DFT results

At the one-shot HSE06 on r²SCAN+rVV10 orbitals and geometries level, an unsupported (111) nanosheet comprising 3 cationic layers of c-ZrO2 (Fm-3m) (clean slab with symmetry constraints) (remark: not checked against measurements; keeps its phase only while its symmetry is held; the k-mesh can miss a band edge) shows an E_vac − E_CBM(bulk) averaged over both faces of 2.76 eV. At the r²SCAN+rVV10 level, a free-standing (-101) film of 8 cation layers cut from monoclinic (P21/c) Hf0.5Zr0.5O2 (Hf and Zr in alternate planes, at +3% biaxial strain, bare) (remark: not checked against measurements; the k-mesh can miss a band edge) shows an E_vac − E_CBM(bulk) averaged over both faces of 2.21 eV. At the r²SCAN+rVV10 level, an unsupported 6-cation-layer (100) slab cleaved from ferroelectric o-HfO2 (Pca21) (polar axis [001], H2O-covered surfaces (3 H2O/25 Å² each)) (remark: not checked against measurements; some molecules are loosely bound and turn easily; sensitive to the arrangement of H; the k-mesh can miss a band edge) shows an electron affinity (E_vac − bulk EC), higher-E_vac face of 1.45 eV and a χ (bulk CBM, lower-E_vac side) of 1.41 eV. At the one-shot HSE06 on r²SCAN+rVV10 orbitals and geometries level, a free-standing (11-20) film of 10 cation layers cut from wurtzite (P63mc) AlN (with 3 H2O taken up on each face per 27 Å² cell) (remark: not checked against measurements; sensitive to the arrangement of H; the k-mesh can miss a band edge) shows an E_vac − E_CBM(bulk) averaged over both faces of 1.17 eV. According to one-shot HSE06 on r²SCAN+rVV10 orbitals and geometries, a free-standing rutile (P42/mnm) TiO2(101) slab with 6 cation layers (2×1 supercell, 2 HCl adsorbed on each surface per 50 Å² cell) (remark: not checked against measurements; sensitive to the arrangement of H; one-shot gaps come out too wide in this compound; the k-mesh can miss a band edge) has an E_vac − E_CBM(bulk) averaged over both faces of 4.90 eV. At the one-shot HSE06 on r²SCAN+rVV10 orbitals and geometries level, a free-standing wurtzite (P6_3mc) GaN(0001) slab with 6 cation layers ((2×2) cell, F⁻(ads) on the + face, H⁺(ads) on the − face, 3 of each per 35 Å²) (remark: not checked against measurements; sensitive to the arrangement of H; the k-mesh can miss a band edge) shows a depth of the bulk conduction band minimum below the vacuum level of the positive polar face of 5.03 eV and an Eea relative to the bulk conduction-band edge (negatively polarised face) of 1.66 eV. At the r²SCAN+rVV10 level, an unsupported (010) thin film of β-phase (C2/m) Ga2O3 with a thickness of 9 cation layers (clean slab, indexed to a 12.2 × 3.0 × 5.8 Å bulk cell) (remark: not checked against measurements; the k-mesh can miss a band edge) shows an E_vac − E_CBM(bulk) averaged over both faces of 4.75 eV.